We ran HSE06 on a nearest-neighbor Mo<sub>In</sub>–O<sub>i</sub> pair in bixbyite indium oxide (space group Ia-3) (charge 0, spin 1/2, on the In site with 6 O at a mean 2.19 Å, about C1 symmetry, nucleus: In with 6 O at 2.12 to 2.22 Å, 3.32 Å from the atom with the most spin) (remark: the sign means little, as η is near 1) and found that its quadrupole coupling eQVzz/h of ¹¹⁵In is -127 MHz and its field-gradient asymmetry η is 0.95.